Computed values

Li2SeO4 (space group R-3) was studied in DFT (r2SCAN), where its formation energy equals -1.57 eV/atom. Experiment gives Li2SeO4 (R-3) a formation enthalpy of -1127.7 kJ/mol (single crystal, 298.15 K, solution calorimetry).